First-principles data

transition-state theory on r2SCAN+rVV10 (no better than guessing on published processes) run on clean TiN(100) vs. a-SiO₂ with 4.1 OH/nm², initial uptake of bis(tert-butylimido)bis(dimethylamido)molybdenum after the inhibitor acetic acid (100 Pa; a full layer wherever it stays), precursor partial pressure 10 Pa (remark: this method missed its lab check on sticking probabilities; first steps on ideal surfaces, not a film's selectivity; one patch of a glass that a learned potential made; the limits are for a further step that takes 1 s or no time; the slab has a lower form; this approach missed its lab check on selectivity; uptake on SiO2 is rough; uptake on TiN(100) is rough) finished: lower limit of log10 of the uptake rate on TiN(100) over that on SiO2 (150 °C) = -43.7, lower limit of log10 of the uptake rate on TiN(100) over that on SiO2 (250 °C) = -35.6, upper limit of log10 of the uptake rate on TiN(100) over that on SiO2 (150 °C) = -39.4, upper limit of log10 of the uptake rate on TiN(100) over that on SiO2 (250 °C) = -32.1